Computed values

Within r2SCAN meta-GGA, Zn4MnS5 (P3m1) is found to have a bulk modulus B of 74 GPa. Within r2SCAN meta-GGA, Y4Ga12Al (Im-3m) is found to have an unscreened Drude ħω_p of 4.78 eV, an energy of the lowest-lying plasmon of 14.13 eV, a −Re(ε)/Im(ε) at a wavelength of 633 nm of 0.53, a solar absorptance at zero transmittance of 28 %, a luminous transmittance of a 10 nm thick film of 14 % and an interband ε2 averaged over 800–2500 nm of 59. BaLaPt4Ge4 (Pm) was studied in r2SCAN meta-GGA, where its NN Pt–Ge separation equals 2.50 angstrom, its NN La–Pt separation equals 3.19 angstrom and its NN Ba–Pt separation equals 3.30 angstrom. Within r2SCAN + SOC, Zr3Pb2S8 (C2/m) is found to have a hole-band spin splitting of 0.00 meV, a valence-band spin-splitting strength αv of 0.00 eV Å, a spin splitting of the conduction band of 0.00 meV and a conduction band spin splitting parameter αc of 0.00 eV Å. Within r2SCAN meta-GGA, RhRuLa6 (R-3) is found to have an absorptive part of the interband relative permittivity at 0.5 eV of 63, an absorptive part of the interband relative permittivity at 0.75 eV of 37, an absorptive part of the interband relative permittivity at 1 eV of 41, an absorptive part of the interband relative permittivity at 1.25 eV of 33, an absorptive part of the interband relative permittivity at 1.5 eV of 26 and an absorptive part of the interband relative permittivity at 2 eV of 18. LaMgCu (C2/m) was studied in r2SCAN meta-GGA, where its n(La 5d) per atom summed over filled states equals 2.7, its occupied La 5d band centre relative to EF equals -1.51 eV, its n(La 4f) per atom summed over filled states equals 0.1, its occupied La 4f band centre relative to EF equals -1.34 eV, its n(Cu 3d) per atom summed over filled states equals 9.7 and its occupied Cu 3d band centre relative to EF equals -3.28 eV. InRh2Sc (Fm-3m) was studied in r2SCAN meta-GGA, where its lightness (L*) equals 71, its CIELAB red-green coordinate a* equals 6, its CIELAB b* equals -2 and its metric chroma C*ab equals 7. Within HSE06 hybrid DFT, potassium aurate (Cmcm) is found to have a calculated smallest direct band-gap energy Eg,dir of 3.73 eV, a bandgap calculated with spin–orbit coupling (SOC) of 3.28 eV and a calculated minimum direct band gap with spin-orbit coupling of 3.76 eV. GaZn2Ni9 (P4/mmm) was studied in r2SCAN meta-GGA, where its magnetic polarization J equals 0.34 T and its spin polarization at EF equals -62 %. Within r2SCAN meta-GGA, FeCoS3 (Cmc2_1) is found to have a magnetic moment of 0.00 μB per atom. Within r2SCAN+rVV10, Zn4K3RbCl12 (R32) is found to have a n(Rb 4p) per atom summed over filled states of 6.0, an occupied Rb 4p band centre relative to the VBM of -8.48 eV, a n(K 3p) per atom summed over filled states of 6.0, an occupied K 3p band centre relative to the VBM of -10.80 eV, a n(Zn 3d) per atom summed over filled states of 10 and an occupied Zn 3d band centre relative to the VBM of -4.82 eV. Within r2SCAN meta-GGA, La6FeSn2 (Fm-3m) is found to have an absorptive part of the interband relative permittivity at 3 eV of 18 and an absorptive part of the interband relative permittivity at 5 eV of 7.5.